Simulation summary

Mg$_\text{Zn}$ (q = 0) in MgZn$_2$O$_3$ (space group #164) (under +3% of biaxial strain in the (0001) plane ({111} on the underlying cubic axes), 24-atom cell, from the pure elements) was studied in DFT (PBE) (remark: doubtful: it includes the strain energy of another functional's geometry), where its E$_f$ equals -2.8 eV.

The (11$\bar{2}$0) facet of GaAlPSb (space group #156) (6.1 Å film) was studied in CHGNet 0.3.0 (machine-learned potential), where its E$_{surf}$ equals 0.3 J/m^2.